Calculated properties

compound & space group & functional & X-ray absorption cross section at the first maximum of the nitrogen K edge in the full-core-hole approximation [Mb] & energy of the first absorption maximum at the nitrogen K edge in the full-core-hole (FCH) approximation [eV] & first inflection point of the N K-edge with a full core hole [eV] & N K-edge XAS energy at maximum intensity, E_max (FCH) [eV] \\
\hline
LiNO3 & R-3c & r2SCAN, with a whole hole & 6.266 & 404.6 & 404.2 & 412.6 \\